Computed values

## amorphous ternary oxide containing gallium and zinc in a mole ratio of 1 to 2, Zn atom (bonded to 4 O; 3.67 Å from the defect) at an O vacancy (charge 0; the missing O was bonded to 4 Zn; nearest metals Zn at 1.4 Å, Zn at 1.4 Å, Zn at 1.7 Å, Zn at 3.1 Å and Zn at 3.4 Å)
r²SCAN results
remark: not checked against measurements; a learned potential made the glass; with the core hole its sign may differ
initial-state Zn 1s core-level shift (CLS) from the mean Zn binding energy in the defect-free film: -0.20 eV
initial-state Zn 1s core-level shift (CLS) from the same atom's binding energy in the pristine structure: -0.20 eV

## α-Al2O3 (space group R-3c), Re on Al's site, net spin 1 μB at charge -1 and 0 μB at charge -2
r²SCAN results
remark: such barriers missed their lab check, and real ones can be far lower
E_b,n (classical, CC diagram, q = -1 before capture): 0.02 eV
Marcus-theory energy barrier to electron capture, initial charge -1: 0.02 eV

## amorphous phase of In-Ga-Zn-O with 1:3:2 cation stoichiometry, Zn atom (bonded to 4 O; 3.17 Å from the defect) at an O vacancy (charge 0; the missing O was bonded to 1 Ga and 3 Zn; nearest metals Zn at 1.2 Å, Ga at 1.4 Å, Zn at 3.0 Å, Zn at 3.2 Å and Ga at 3.2 Å)
HSE06 on r2SCAN geometries results
remark: such values missed their lab check; a learned potential made the glass; includes a lasting rearrangement of the glass
C_Q(⁶⁷Zn): 23.1 MHz

## atomic fluorine incorporated interstitially just below the Sc-terminated (010) facet of ScSi, axes c < a < b, the most weakly bound atom of an adsorbed layer of 5.2 F atoms/nm² (3 per cell), with the others left on the surface, most stable site up to 2.15 Å deep
RPBE on rescaled rev-vdW-DF2 geometries results
remark: the same calculation in rev-vdW-DF2 missed its lab check on pure metals
energy with respect to surface-adsorbed F: 3.08 eV

## tetragonal (P4mm) PbTiO₃(001) sandwiched between short-circuited Cu(001) electrodes, 16 cation planes thick, ending in TiO2 below and PbO above, fcc Cu strained to fit the film, abrupt single-domain model, polarized toward the top interface
RPBE on r2SCAN+rVV10 geometries results
remark: the same calculation in HSE06 missed its lab check; the electrode is strained by up to 8.7%; a band edge is near the Fermi level in r2SCAN+rVV10, so carriers may spill into the film
Schottky barrier for electrons Φ_Bn (P away from the contact): 0.86 eV
electron Schottky barrier height with polarization pointing toward the interface: 0.15 eV
depth of the valence-band maximum below the electrode Fermi level (P away from the interface): 0.90 eV
hole barrier Φ_h at the interface with positive bound polarization charge: 1.61 eV

## amorphous phase of In-Ga-Zn-O with 2:3:1 cation stoichiometry, Ga atom (bonded to 4 O; 3.32 Å from the defect) at an O vacancy (charge +2; the missing O was bonded to 1 In, 2 Ga and 1 Zn; nearest metals Zn at 2.2 Å, Ga at 2.3 Å, Ga at 2.3 Å, In at 2.5 Å and Ga at 3.3 Å)
r²SCAN results
remark: not checked against measurements; a learned potential made the glass; includes a lasting rearrangement of the glass; without the cell's charged background, about 0.2 eV higher per unit of positive charge; with the core hole its sign may differ
initial-state Ga 1s core-level shift (CLS) from the mean Ga binding energy in the defect-free film: 0.26 eV
initial-state Ga 1s core-level shift (CLS) from the same atom's binding energy in the pristine structure: 0.12 eV

## HfO₂ (polar orthorhombic, No. 29) doped with Mg and Mo on 3.12% and 3.12% of the cation sites respectively, stress-free, one quasi-random Hf30MgMoO64 cell, uniform polarization reversal through the tetragonal structure
r2SCAN+rVV10 results
remark: this method missed its lab check; real films switch at far lower fields
theoretical intrinsic coercivity from the steepest slope of the polarization-reversal path, forward: 14.6 MV/cm
intrinsic coercive field from max. dE/dP along the path, backward switching: 14.7 MV/cm

## RuF₅* dissociation into RuF₄* and F* on Al-terminated RuAl(100) with 14.9 preadsorbed H atoms per nm², 1.07 nm² cell
optB88-vdW//rev-vdW-DF2 results
remark: the same calculation in rev-vdW-DF2 missed its lab check on clean surfaces' barriers; the layer rearranges into a higher form than its reference, and a lower one may exist; any barrier to entering the layer is left out
transition-state energy relative to the gas-phase reactant: -8.64 eV